We ran HSE06 on r²SCAN geometries on InAs (F-43m) at a substitutional Sn doping level of 5.6×10²⁰ cm⁻³ (In-site dopant fraction x = 3.12%) (neutral dopant repeated periodically, cell clamped at the dopant-free r2SCAN+rVV10 lattice, SO coupling ignored) (remark: not checked against measurements) and found that its rigid-band E_F − E_CBM of the pure host at equal electron concentration is 1.359 eV and its density of states at the Fermi energy for a rigid-band model of the pristine host with equal electron density is 3e+21 per eV per cm³.
We ran LAK on r²SCAN geometries on Si (Fd-3m) with Te on 1.56% of the Si sites (7.7×10²⁰ cm⁻³) (periodic array of neutral dopants, at the undoped r2SCAN lattice, no spin-orbit coupling) (remark: not checked against measurements) and found that its E_F − E_CBM of the pure host at equal electron concentration with a homogeneous compensating background charge is 0.341 eV.